Within LAK on r2SCAN geometries, an O atom (bonded to 2 In and 2 Zn at 2.00 to 2.27 Å) in amorphous InGaZnO4 (cooled at 270 K/ps) (defect-free, quenched sample 3) (remark: such values missed their lab check; a learned potential made the glass; the sign means little, as η is near 1) is found to have a ¹⁷O quadrupolar coupling constant C_Q of -2.14 MHz.